{"compound": "rhombohedral RbSmSe₂ (112̄0) covered by rhombohedral LaCuO₂ (011̄2)", "method": "r2SCAN+rVV10 with HSE06 band edges", "remark": "4f levels left out", "valence offset (film less substrate) [eV]": -0.99, "conduction offset (film less substrate) [eV]": 0.32}
{"compound": "Co (0001) in contact with Ti-terminated tetragonal perovskite-structured PbTiO₃ (100)", "method": "r2SCAN+rVV10", "spacing [Å]": 1.88}
{"compound": "film of hexagonal MoC (101̄0) on tetragonal TeO₂ (101)", "method": "r2SCAN+rVV10 with HSE06 band edges", "remark": "this method failed a lab check: a barrier's change between two metals on one substrate", "electron barrier [eV]": 1.97, "hole barrier [eV]": 2.15}
{"compound": "GaTe on ZrSe3", "method": "HSE06 with r2SCAN's spin-orbit shift", "calculated lower sheet's gap [eV]": 1.222, "calculated upper sheet's gap [eV]": 2.105}
{"compound": "single-layer phosphorene contacted by ZrN (100)", "method": "r2SCAN+rVV10 with HSE06 band edges", "remark": "this method failed a lab check: a barrier's change between two contacts, against spectra", "electron barrier [eV]": 0.128, "hole barrier [eV]": 1.389}
{"compound": "GaSb–Ga₀.₅₆₂₅In₀.₄₃₇₅As heterointerface, coherently strained to (001)-oriented InAs₀.₄₃₇₅P₀.₅₆₂₅", "method": "HSE06 + SOC", "electron barrier from the first layer into the second [eV]": -0.884, "hole barrier from the first layer into the second [eV]": 0.631, "calculated first layer's gap [eV]": 0.694, "calculated second layer's gap [eV]": 0.441}
{"compound": "orthorhombic SrHfO₃ (001)/cubic FeCo (110) interface", "method": "r2SCAN+rVV10", "remark": "an idealized interface; this method failed its lab check", "inverse interface capacitance with frozen ions [m²/F]": -1.0, "added equivalent oxide thickness with frozen ions [Å]": -0.3}
{"compound": "Zr (0001) in contact with bixbyite-structured Sc₂O₃ (110)", "method": "r2SCAN+rVV10", "spacing [Å]": 1.32}
{"compound": "hexagonal Hf (0001)/1:2 ordered perovskite Ba₃MgNb₂O₉ (0001) interface", "method": "r2SCAN+rVV10", "remark": "this method failed a lab check: work of separation", "work of separation [J/m²]": 1.31}
{"compound": "YC₂ in contact with ZnO (0001)", "method": "r2SCAN", "interface energy [J/m²]": -1.69}
{"compound": "Sn in place of Si at the interface of TiSi(001) on Si(111)", "system": "0.49×10¹⁴ per cm²", "method": "r2SCAN", "remark": "the contact is strongly strained; an idealized interface; this method failed its lab check", "segregation energy (from the interior of Si) [eV]": -0.46, "segregation energy (from the interior of TiSi) [eV]": -1.16}
{"compound": "cubic YPd₃ (110)/hexagonal MnBi (101̄0) interface", "method": "r2SCAN+rVV10", "work of separation [J/m²]": 2.65, "shortest distance across [Å]": 2.79, "contact potential [eV]": -0.46}